First-principles data

Compound	Case	Functional	Remark	Result
OH-terminated amorphous HfO2 (6.7 nm⁻² initially) after OH-to-Cl exchange of 6.7 nm⁻²	1.20 nm² supercell	r²SCAN+rVV10	a rebuilt layer, which a real surface needn't reach; from a provisional projection; one patch of a glass that a learned potential made	⟨ICOHP⟩ of intact Hf–O back bonds, before modification, surface Hf sites taking up 2 added Cl -4.57 eV; final-state average ICOHP of the unbroken back bonds to O of surface Hf atoms having 2 added Cl neighbours -5.00 eV
pristine a-InGaZnO4 after adsorption of 12.0 H/nm²	1.16 nm² supercell	r²SCAN+rVV10	a rebuilt layer, which a real surface needn't reach; from a provisional projection; one patch of a glass that a learned potential made	⟨ICOHP⟩ of intact Zn–O back bonds, before modification, surface Zn sites taking up 1 added H -2.02 eV; final-state average ICOHP of the unbroken back bonds to O of surface Zn atoms having 1 added H neighbours -1.81 eV
initially bare α-Al2O3(0001), after adsorbing 2.9 HCl per nm²	1.37 nm² cell	r²SCAN+rVV10	from a provisional projection	⟨ICOHP⟩ of intact Al–O back bonds, before modification, surface Al sites taking up 1 added Cl -6.94 eV; final-state average ICOHP of the unbroken back bonds to O of surface Al atoms having 1 added Cl neighbours -5.58 eV
rearranged OH-terminated amorphous SiO2 after adsorption of 0.7 HF/nm²	1.45 nm² supercell	r²SCAN+rVV10	a rebuilt layer, which a real surface needn't reach; from a provisional projection; one patch of a glass that a learned potential made	⟨ICOHP⟩ of intact Si–O back bonds, before modification, surface Si sites taking up 1 added F -8.39 eV; final-state average ICOHP of the unbroken back bonds to O of surface Si atoms having 1 added F neighbours -8.72 eV
initially clean anatase TiO2(101) after substitution of 2.6 O atoms per nm², each by 2 Br	1.16 nm² supercell	r²SCAN+rVV10	from a provisional projection	⟨ICOHP⟩ of intact Ti–O back bonds, before modification, surface Ti sites taking up 1 added Br -4.33 eV; final-state average ICOHP of the unbroken back bonds to O of surface Ti atoms having 1 added Br neighbours -4.38 eV